Simulation summary

## orthorhombic Li2PaSe3 (Immm)
r2SCAN results
electron density of states mass: 5.1 m_e
effective density of conduction states at 300 K: 2.9e+20 per cm³
distance to the next conduction band of its spin: 0.07 eV
hole density of states mass: 29 m_e
effective density of valence states at 300 K: 3.8e+21 per cm³
distance to the next valence band of its spin: 1.49 eV

## orthorhombic Sr2YCu2AlO7 (Ima2)
r2SCAN results
electron density of states mass: 2.2 m_e
effective density of conduction states at 300 K: 8.2e+19 per cm³
distance to the next conduction band of its spin: 0.00 eV
hole mass: 0.61 m_e
hole density of states mass: 2.2 m_e
effective density of valence states at 300 K: 8e+19 per cm³

## rhombohedral PrHAt2 (R3m)
r2SCAN+rVV10 results
electron density of states mass: 3.1 m_e
effective density of conduction states at 300 K: 1.4e+20 per cm³
distance to the next conduction band: 0.61 eV
hole mass: 1.0 m_e
hole density of states mass: 1.3 m_e
effective density of valence states at 300 K: 3.8e+19 per cm³

## monoclinic Dy2(SO3)2(SO4)·2H2O (C2/c)
r2SCAN results
electron density of states mass: 5.3 m_e
effective density of conduction states at 300 K: 3.1e+20 per cm³
distance to the next conduction band: 0.00 eV
hole mass: 6.3 m_e
hole density of states mass: 6.5 m_e
effective density of valence states at 300 K: 4.1e+20 per cm³

## tetragonal BaEuH2Br2 (P4mm)
r2SCAN results
electron density of states mass: 0.57 m_e
effective density of conduction states at 300 K: 1.1e+19 per cm³
distance to the next conduction band of its spin: 0.73 eV
distance to the next valence band of its spin: 0.00 eV

## triclinic CaCuP2O7 (P-1)
r2SCAN results
electron density of states mass: 19 m_e
effective density of conduction states at 300 K: 2.1e+21 per cm³
distance to the next conduction band of its spin: 0.00 eV
hole mass: 36 m_e
hole density of states mass: 13 m_e
effective density of valence states at 300 K: 1.2e+21 per cm³

## (H3O)Cl (R3m)
r2SCAN+rVV10 results
electron density of states mass: 0.42 m_e
effective density of conduction states at 300 K: 6.9e+18 per cm³
distance to the next conduction band: 3.61 eV
hole mass: 2.3 m_e
hole density of states mass: 2.2 m_e
effective density of valence states at 300 K: 8.4e+19 per cm³

## orthorhombic C12H12N2O7 (P21212)
r2SCAN+rVV10 results
electron density of states mass: 3.0 m_e
effective density of conduction states at 300 K: 1.3e+20 per cm³
distance to the next conduction band: 0.00 eV
hole mass: 3.3 m_e
hole density of states mass: 4.4 m_e
effective density of valence states at 300 K: 2.3e+20 per cm³

## LiTl2MoCl6 (R-3m)
r2SCAN+U+rVV10 results
electron density of states mass: 2.1 m_e
effective density of conduction states at 300 K: 7.6e+19 per cm³
distance to the next conduction band of its spin: 0.04 eV
hole mass: 5.0 m_e
hole density of states mass: 6.1 m_e
effective density of valence states at 300 K: 3.8e+20 per cm³

## tetragonal K2SrU2O7 (I4/mmm)
r2SCAN+U results
electron density of states mass: 13 m_e
effective density of conduction states at 300 K: 1.2e+21 per cm³
distance to the next conduction band of its spin: 0.00 eV
hole density of states mass: 36 m_e
effective density of valence states at 300 K: 5.5e+21 per cm³
distance to the next valence band of its spin: 0.00 eV

## rhombohedral Mg2PSe (R3m)
r2SCAN results
electron density of states mass: 0.21 m_e
effective density of conduction states at 300 K: 2.5e+18 per cm³
distance to the next conduction band: 0.78 eV
hole mass: 1.1 m_e
hole density of states mass: 2.7 m_e
effective density of valence states at 300 K: 1.1e+20 per cm³

## monoclinic C16H30N2O4 (C2)
r2SCAN+rVV10 results
electron density of states mass: 1.7 m_e
effective density of conduction states at 300 K: 5.5e+19 per cm³
distance to the next conduction band: 0.34 eV
hole mass: 21 m_e
hole density of states mass: 12 m_e
effective density of valence states at 300 K: 1e+21 per cm³

## tetragonal MgFeTiO4 (P4122)
r2SCAN+U results
electron density of states mass: 8.8 m_e
effective density of conduction states at 300 K: 6.5e+20 per cm³
distance to the next conduction band of its spin: 0.00 eV
hole mass: 23 m_e
hole density of states mass: 17 m_e
effective density of valence states at 300 K: 1.8e+21 per cm³

## CuAl6(PO4)4(OH)8·4H2O (P-1)
r2SCAN results
electron density of states mass: 14 m_e
effective density of conduction states at 300 K: 1.3e+21 per cm³
distance to the next conduction band of its spin: 3.96 eV
distance to the conduction bottom of the other spin: 3.95 eV
hole density of states mass: 15 m_e
effective density of valence states at 300 K: 1.5e+21 per cm³

## monoclinic RbInP2Se7 (C2)
r2SCAN+rVV10 results
electron density of states mass: 1.6 m_e
effective density of conduction states at 300 K: 5e+19 per cm³
distance to the next conduction band: 0.34 eV
hole mass: 0.75 m_e
hole density of states mass: 1.5 m_e
effective density of valence states at 300 K: 4.5e+19 per cm³

## orthorhombic FrAuO2 (Cmcm)
r2SCAN+rVV10 results
electron density of states mass: 4.0 m_e
effective density of conduction states at 300 K: 2e+20 per cm³
distance to the next conduction band: 0.00 eV
hole mass: 2.3 m_e
hole density of states mass: 5.5 m_e
effective density of valence states at 300 K: 3.2e+20 per cm³

## delafossite CuRhO2 (R-3m)
r2SCAN results
electron density of states mass: 2.0 m_e
effective density of conduction states at 300 K: 7.3e+19 per cm³
distance to the next conduction band: 1.69 eV
hole mass: 2.3 m_e
hole density of states mass: 8.6 m_e
effective density of valence states at 300 K: 6.3e+20 per cm³

## chalcopyrite silver gallium telluride
r2SCAN+rVV10 results
electron density of states mass: 0.086 m_e
effective density of conduction states at 300 K: 6.3e+17 per cm³
distance to the next conduction band: 1.27 eV
hole mass: 0.39 m_e
hole density of states mass: 0.43 m_e
effective density of valence states at 300 K: 7e+18 per cm³

## KLiPa2S5 (I4/mcm)
r2SCAN results
electron density of states mass: 9.4 m_e
effective density of conduction states at 300 K: 7.2e+20 per cm³
distance to the next conduction band of its spin: 0.00 eV
distance to the conduction bottom of the other spin: 0.03 eV
hole mass: 4.4 m_e
hole density of states mass: 2.8 m_e

## monoclinic C5H6FN3O3 (P21/m)
r2SCAN+rVV10 results
electron density of states mass: 7.2 m_e
effective density of conduction states at 300 K: 4.8e+20 per cm³
distance to the next conduction band: 0.00 eV
hole mass: 4.7 m_e
hole density of states mass: 5.0 m_e
effective density of valence states at 300 K: 2.8e+20 per cm³

## rhombohedral Rb4Ce3SmS8 (R-3m)
r2SCAN+rVV10 results
electron density of states mass: 0.93 m_e
effective density of conduction states at 300 K: 2.3e+19 per cm³
distance to the next conduction band of its spin: 0.00 eV
distance to the conduction bottom of the other spin: 0.03 eV
hole density of states mass: 18 m_e
effective density of valence states at 300 K: 2e+21 per cm³

## monoclinic C12H8BrFO (Cc)
r2SCAN+rVV10 results
electron density of states mass: 5.3 m_e
effective density of conduction states at 300 K: 3.1e+20 per cm³
distance to the next conduction band: 0.05 eV
hole mass: 5.8 m_e
hole density of states mass: 7.0 m_e
effective density of valence states at 300 K: 4.7e+20 per cm³

## monoclinic Pb4VO5(BO3) (P21/c)
r2SCAN results
electron density of states mass: 7.7 m_e
effective density of conduction states at 300 K: 5.3e+20 per cm³
distance to the next conduction band: 0.00 eV
hole mass: 3.7 m_e
hole density of states mass: 4.9 m_e
effective density of valence states at 300 K: 2.7e+20 per cm³

## Na2Co(CO3)(SO4) (P21)
r2SCAN+U results
electron density of states mass: 23 m_e
effective density of conduction states at 300 K: 2.7e+21 per cm³
distance to the next conduction band of its spin: 0.00 eV
hole mass: 27 m_e
hole density of states mass: 16 m_e
effective density of valence states at 300 K: 1.6e+21 per cm³